{"compound": "HfRuGa5", "space_group": "P4/mmm", "system": "W substituting for Hf, 1 in 4", "method": "DFT (PBEsol)", "density of states within about 0.4 eV of the Fermi energy [states/eV per atom]": 0.382}
{"compound": "Sr3NiAl3Ge2", "space_group": "P31m", "system": "neutral Al interstitial, 27-atom cell", "method": "DFT (PBEsol)", "density of states within about 0.4 eV of the Fermi energy [states/eV per atom]": 0.332}
{"compound": "HfZr2Ga2", "space_group": "P4/mbm", "method": "BLYP", "density of states within about 0.4 eV of the Fermi energy [states/eV per atom]": 1.057}
{"compound": "tetragonal Au2Nb", "space_group": "I4/mmm, no. 139", "system": "neutral Au on the Nb site (Au_Nb), 27-atom supercell", "method": "DFT (LDA)", "density of states within about 0.4 eV of the Fermi energy [states/eV per atom]": 0.687}
{"compound": "MgAu6In", "space_group": "P-6m2", "system": "neutral Au vacancy (site 2 of 2), 24-atom cell", "method": "HSEsol", "remark": "doubtful", "density of states within about 0.4 eV of the Fermi energy [states/eV per atom]": 0.282}
{"compound": "monoclinic Mo2WNbC2", "space_group": "P21, no. 4", "system": "neutral Mo vacancy defect (Vac_Mo) (site 1 of 2), 24-atom supercell", "method": "DFT (PBEsol)", "density of states within about 0.4 eV of the Fermi energy [states/eV per atom]": 0.482}
{"compound": "orthorhombic RuIrMo6Nb8", "space_group": "Fmmm, no. 69", "method": "DFT (PBEsol)", "density of states within about 0.4 eV of the Fermi energy [states/eV per atom]": 0.605, "excess enthalpy over a mechanical mixture of Pmmm Nb4Mo3Ru and Pmmm Nb4Mo3Ir [meV per atom]": -1.358}
{"compound": "orthorhombic PtMo5Nb6", "space_group": "Immm, no. 71", "method": "DFT (PBEsol)", "density of states within about 0.4 eV of the Fermi energy [states/eV per atom]": 0.600, "Hill shear modulus [GPa]": 98.18, "Hill Young's modulus EH [GPa]": 258.6, "polycrystalline Poisson's ratio ν (Hill average)": 0.317, "speed of sound (longitudinal, polycrystalline) [km/s]": 5.916, "transverse sound velocity vt of the polycrystalline aggregate [km/s]": 3.062}
{"compound": "orthorhombic copper germanium sulfide (Cu2GeS3)", "space_group": "Imm2, no. 44", "method": "r2SCAN+rVV10", "density of states within about 0.4 eV of the Fermi energy [states/eV per atom]": 0.104}
{"compound": "tetragonal Sn2Cu2AgNi3", "space_group": "P-4m2, no. 115", "system": "neutral Ag on the Cu site (Ag_Cu), 32-atom supercell", "method": "v2-sregTM", "density of states within about 0.4 eV of the Fermi energy [states/eV per atom]": 0.509}
{"compound": "cubic Fe4MnSc", "space_group": "F-43m, no. 216", "system": "neutral Sc on the Fe site (Sc_Fe), 24-atom supercell", "method": "DFT (LDA)", "density of states within about 0.4 eV of the Fermi energy [states/eV per atom]": 1.291, "spin polarization P close to the Fermi level [%]": 12.45, "total spin moment per cell [μB]": 35.18, "maximum local spin moment [μB]": 3.217}
{"compound": "monoclinic Al6Fe5", "space_group": "C2/m, no. 12", "system": "Cr incorporated on the Fe sublattice (Cr_Fe) (8-fold site), 1-in-15 replacement", "method": "DFT (PBEsol)", "density of states within about 0.4 eV of the Fermi energy [states/eV per atom]": 0.933, "spin polarization P close to the Fermi level [%]": -43.58, "total spin moment per cell [μB]": 13.08, "maximum local spin moment [μB]": 2.310}
{"compound": "Ag5Cu", "space_group": "Amm2", "system": "Pt substituting for Cu, 1 in 6", "method": "DFT (LDA)", "density of states within about 0.4 eV of the Fermi energy [states/eV per atom]": 0.280}
{"compound": "tetragonal WRb2ClBr5", "space_group": "I4mm, no. 107", "system": "neutral Br vacancy defect (Vac_Br) (site 1 of 2), 36-atom supercell", "method": "DFT (PBEsol)", "remark": "doubtful: a missing or small moment may come from starting with too little spin, or none", "density of states within about 0.4 eV of the Fermi energy [states/eV per atom]": 0.820}
{"compound": "CsEuF3", "space_group": "Pm-3m", "system": "La substituting for Eu, 1 in 8", "method": "DFT (r2SCAN)", "remark": "doubtful", "density of states within about 0.4 eV of the Fermi energy [states/eV per atom]": 0.536, "spin polarization P close to the Fermi level [%]": 70.26}
{"compound": "tetragonal Hf4CN", "space_group": "I41md, no. 109", "system": "B incorporated on the N sublattice (B_N), 1-in-6 replacement", "method": "DFT (PBEsol)", "density of states within about 0.4 eV of the Fermi energy [states/eV per atom]": 0.521}
{"compound": "monoclinic Sn3Ge2Si7", "space_group": "Cm, no. 8", "method": "TM", "density of states within about 0.4 eV of the Fermi energy [states/eV per atom]": 0.108}
{"compound": "B8 aluminium phosphide", "system": "O incorporated on the P sublattice (O_P), 1-in-24 replacement", "method": "hybrid DFT (HSE06)", "remark": "doubtful", "density of states within about 0.4 eV of the Fermi energy [states/eV per atom]": 0.062}
{"compound": "tetragonal V2Te", "space_group": "P4/nmm, no. 129", "system": "Se incorporated on the Te sublattice (Se_Te), 1-in-8 replacement", "method": "DFT (r2SCAN)", "density of states within about 0.4 eV of the Fermi energy [states/eV per atom]": 0.771}
{"compound": "tetragonal ordered TiTa0.5Nb0.5C2", "space_group": "I4/mmm, no. 139", "system": "neutral C vacancy defect (Vac_C) (next to 1 Nb, 1 Ta and 4 Ti), 32-atom supercell", "method": "rev-vdW-DF2", "density of states within about 0.4 eV of the Fermi energy [states/eV per atom]": 0.316}
{"compound": "monoclinic NiY3Te", "space_group": "P21/m, no. 11", "method": "DFT (PBEsol)", "density of states within about 0.4 eV of the Fermi energy [states/eV per atom]": 0.904}
{"compound": "trigonal Al2Ni3PdZr2", "space_group": "P3m1, no. 156", "system": "Sn incorporated on the Al sublattice (Sn_Al) (next to 3 Ni and 3 Pd), 1-in-8 replacement", "method": "hybrid DFT (HSE06)", "density of states within about 0.4 eV of the Fermi energy [states/eV per atom]": 0.453}
{"compound": "monoclinic CuNi3", "space_group": "C2/m, no. 12", "system": "Cd incorporated on the Cu sublattice (Cd_Cu), 1-in-9 replacement", "method": "DFT (r2SCAN)", "density of states within about 0.4 eV of the Fermi energy [states/eV per atom]": 1.011, "spin polarization P close to the Fermi level [%]": -67.90, "maximum local spin moment [μB]": 0.805}
{"compound": "rhombohedral Bi6In8Mg", "space_group": "R-3, no. 148", "system": "neutral interstitial In (In_i), 30-atom supercell", "method": "DFT (r2SCAN)", "density of states within about 0.4 eV of the Fermi energy [states/eV per atom]": 0.412}
{"compound": "TiMo8", "space_group": "I4/mmm", "system": "neutral H interstitial, 27-atom cell", "method": "DFT (PBEsol)", "density of states within about 0.4 eV of the Fermi energy [states/eV per atom]": 0.568}
{"compound": "cubic AlWTaTi", "space_group": "F-43m, no. 216", "system": "Nb incorporated on the Ti sublattice (Nb_Ti), 1-in-8 replacement", "method": "hybrid DFT (HSE06)", "remark": "doubtful", "density of states within about 0.4 eV of the Fermi energy [states/eV per atom]": 0.553}
{"compound": "tetragonal Sn3AgAu4Sr2", "space_group": "P-4m2, no. 115", "system": "neutral Au vacancy defect (Vac_Au) (site 1 of 3), 30-atom supercell", "method": "DFT (PBEsol)", "density of states within about 0.4 eV of the Fermi energy [states/eV per atom]": 0.421}
{"compound": "tetragonal RuMnYC2", "space_group": "I-4m2, no. 119", "system": "neutral Ru vacancy defect (Vac_Ru), 25-atom supercell", "method": "GAM", "density of states within about 0.4 eV of the Fermi energy [states/eV per atom]": 0.552, "spin polarization P close to the Fermi level [%]": -21.27, "maximum local spin moment [μB]": 1.411}
{"compound": "AgAuTe", "space_group": "C2/m", "system": "S substituting for Te, 12.5% S", "method": "vdW-DF3-opt2", "density of states within about 0.4 eV of the Fermi energy [states/eV per atom]": 0.209}
{"compound": "Cu3AsSe4", "space_group": "Pmm2", "method": "DFT (PBEsol)", "density of states within about 0.4 eV of the Fermi energy [states/eV per atom]": 0.524}
{"compound": "orthorhombic SnGa4Pd3Ba2", "space_group": "C222, no. 21", "method": "DFT (PBEsol)", "density of states within about 0.4 eV of the Fermi energy [states/eV per atom]": 0.540}
{"compound": "triclinic Sn2CuAu", "space_group": "P1, no. 1", "method": "HISS", "density of states within about 0.4 eV of the Fermi energy [states/eV per atom]": 0.312}